Simulation summary

Calculations on La3NbS5 (space group Cm) with r2SCAN+rVV10 yield a net magnetic moment μ of 0.00 μB/atom.
With DFT (r2SCAN), we obtain for YGe3N5 (space group P21/c) a mean atomic volume of 12.8 Å^3/atom.
With DFT (r2SCAN), we obtain for TiCo3B2 (titanium cobalt boride) (space group R-3m) a net magnetic moment μ of 0.00 μB/atom.
Calculations on Zr2Te3F2 (space group P-1) (no spin) with r2SCAN+rVV10 yield a mean atomic volume of 26.3 Å^3/atom.